DFT results

crystal & system & method & remark & ⁷¹Ga quadrupole coupling C_Q (eQV_zz/h) [MHz] \\
\hline
amorphous GaZnO_x (Ga/Zn = 5/1) & Ga atom (bonded to 5 O at 1.84 to 2.08 Å), quenched sample no. 7, free of defects & HSE06 on r²SCAN geometries & such values missed their lab check; a learned potential made the glass & 23.3 \\
amorphous InGaO_x (In/Ga = 1/5) & Ga atom (bonded to 4 O; 3.30 Å from the defect) at an O vacancy (charge +2; the missing O was bonded to 1 In and 2 Ga; nearest metals Ga at 1.9 Å, In at 2.2 Å, Ga at 2.3 Å, Ga at 3.2 Å and Ga at 3.3 Å) & HSE06 on r²SCAN geometries & such values missed their lab check; a learned potential made the glass & 11.7 \\